At the LDA level, RbIr2As2 (space group I4/mmm, tetragonal) shows a D(E) averaged from about 0.4 eV below to about 0.4 eV above E_F of 0.304 states/eV per atom.
At the r²SCAN+D3(BJ)-ATM level, Ti2Nb2SeS (space group Imma, orthorhombic) (+3.38% shear strain between [010] and [001]) shows a D(E) averaged from about 0.4 eV below to about 0.4 eV above E_F of 0.590 states/eV per atom, a strain energy E_s of 1.969 meV/atom and a shear stress of 1.061 GPa.
According to PBEsol+SOC, LaLuCo2Si2 (space group Imma, orthorhombic) has a D(E) averaged from about 0.4 eV below to about 0.4 eV above E_F of 0.698 states/eV per atom.
According to SOGGA, Ga6NPSb4 (space group Pmm2) has a D(E) averaged from about 0.4 eV below to about 0.4 eV above E_F of 0.115 states/eV per atom.
At the AM05 level, Sr9Te2Se (space group C2/m, monoclinic) (on the lattice of Ba9Te2Se) shows a D(E) averaged from about 0.4 eV below to about 0.4 eV above E_F of 1.022 states/eV per atom.
According to LDA, Ga2AlN2As (space group P3m1, trigonal) (at 6 GPa) has a D(E) averaged from about 0.4 eV below to about 0.4 eV above E_F of 0.136 states/eV per atom.
At the PBEsol level, YNbSe4 (space group C2/c, monoclinic) (-2% biaxial strain in the (010) plane) shows a D(E) averaged from about 0.4 eV below to about 0.4 eV above E_F of 0.203 states/eV per atom, a strain energy E_s of 7.322 meV/atom and an avg. in-plane stress (+ = tension) of -2.471 GPa.
According to N12, Mn2Al3 (space group I4/mmm, tetragonal) has a D(E) averaged from about 0.4 eV below to about 0.4 eV above E_F of 0.835 states/eV per atom, a spin polarization near the Fermi level of -68.27 % and a largest single-site spin moment (m_max) of 1.331 μ_B.
According to HSE06+D3(BJ), Hf2NbTe6 (space group P-31m, trigonal) has a D(E) averaged from about 0.4 eV below to about 0.4 eV above E_F of 0.413 states/eV per atom, a Hill-averaged shear modulus G_H of 35.58 GPa, a Hill Young's modulus E_H of 83.47 GPa, a Γ-point frequency of the computational cell's topmost phonon branch of 219.1 1/cm, a mixing enthalpy with respect to P-3m1 HfTe2 and P-3m1 NbTe2 of 42.68 meV/atom and a Poisson's ratio from the Hill-averaged bulk and shear moduli of 0.173.
At the MS2 level, Zr4TiNbN6 (space group P3m1, trigonal) shows a D(E) averaged from about 0.4 eV below to about 0.4 eV above E_F of 0.354 states/eV per atom.
At the PBEsol level, MgZn5Te6 (space group P-31m, trigonal) shows a D(E) averaged from about 0.4 eV below to about 0.4 eV above E_F of 0.330 states/eV per atom, a Hill-averaged shear modulus G_H of 10.50 GPa, a Hill Young's modulus E_H of 29.78 GPa, a Γ-point frequency of the computational cell's topmost phonon branch of 216.5 1/cm, a Poisson's ratio from the Hill-averaged bulk and shear moduli of 0.418 and a polycrystalline P-wave velocity of 3.356 km/s.
According to r²SCAN-L, Y6In2GaP3 (space group C2/m, monoclinic) has a D(E) averaged from about 0.4 eV below to about 0.4 eV above E_F of 0.470 states/eV per atom.
According to HSE06, NbCo2Ga (space group I4/mmm, tetragonal) has a D(E) averaged from about 0.4 eV below to about 0.4 eV above E_F of 0.301 states/eV per atom, a spin polarization near the Fermi level of -22.92 % and a largest single-site spin moment (m_max) of 1.474 μ_B.
At the LDA level, Ba2Sr2CuPdO4Se2 (space group I-4m2, tetragonal) shows a D(E) averaged from about 0.4 eV below to about 0.4 eV above E_F of 0.583 states/eV per atom.
At the WC level, WMoAgAl9 (space group P312) shows a D(E) averaged from about 0.4 eV below to about 0.4 eV above E_F of 0.445 states/eV per atom.
According to r²SCAN+SOC, LaAgZnGa2 (space group F222, orthorhombic) has a D(E) averaged from about 0.4 eV below to about 0.4 eV above E_F of 0.384 states/eV per atom.